Simulation summary

Formula, Case, Theory, Remark, Largest C-H bond length change upon adsorption [Å]
Sn(NMe2)4 adsorbed on bare amorphous InGaZnO4, "coverage 0.86 per nm², intact", r2SCAN+rVV10, "one small patch, and a learned potential made the glass", -0.015
W(NtBu)2(NMe2)2 adsorbed on bare Ru(0001), "coverage 0.63 per nm², intact", r2SCAN+rVV10, "partly dissociated, with a bond stretched by over 18%; at best metastable, as a reacted form is lower in r2SCAN+rVV10", 0.042